DFT results

| Crystal | Symmetry | System | Functional | Remark | Result |
|---|---|---|---|---|---|
| Fe8Hf3Ti | R3m | +1.5% biaxial strain in the (10-10) plane | mTASK | doubtful | net magnetic moment 1.22 μB per atom |
| CoAu6Al | P4/mmm | - | MACE-MPA-0 (machine-learned potential) | not the ground state | volume 16.8 Å³ per atom |
| Ga3Ge2NiSc3 | P-62m | - | MACE-MPA-0 (machine-learned potential) | - | lowest optical phonon at the zone centre (negative if imaginary) 93.32 cm⁻¹ |
| Mn2NbNi4Ta | P4/mmm | +1% uniaxial strain along [001] | DFT-PBEsol | - | net magnetic moment 0.57 μB per atom |